Calculated properties

rhombohedral Bi2S2Se (R-3m, #166) by r2SCAN+D3(BJ) → ρ_calc 6.883 g/cm^3, average nearest-neighbor distance 2.799 Å, lattice constant a 4.063 Å, lattice parameter c 28.40 Å, mean bond length between the Bi site and its 3 nearest neighbours 2.733 Å
orthorhombic BaLaNS (Pca2_1, #29) by PBEsol → directionally averaged hole effective mass (harmonic mean) 1.719 m_e